Simulation summary

With r²SCAN + T-matrix and Boltzmann transport, we obtain for interstitial Al in BN (F-43m) (charge +1, no free-carrier scattering, 1e20 defects/cm³) (remark: this method missed its lab check on dopants that give free carriers; the defect's scattering is probably a little low) a lattice thermal conductivity at 300 K with defect scattering from force-constant changes only (defect mass neglected) of 244 W/(m K). Calculations on the reaction Zr(CH3O)(MeCp)2(CH3)(g) + 11/4 [Al(CH3)2Cl]2(g) → ZrAl3(s) + 2/3 Al(CH3)3(g) + 11/6 AlCl3(g) + 11/3 cyclo[C(CH2)CHCHCHCH](g) + CO(g) + 25/2 H2(g) with r²SCAN+rVV10//rev-vdW-DF2 (remark: this method missed its lab check, putting depositions too far uphill) yield an electronic contribution to the reaction energy of 19.09 eV, a reaction free energy at 200 °C with each gas at 1 bar of 7.52 eV, a reaction free energy at 300 °C with each gas at 1 bar of 5.63 eV and a reaction free energy at 400 °C with each gas at 1 bar of 3.73 eV.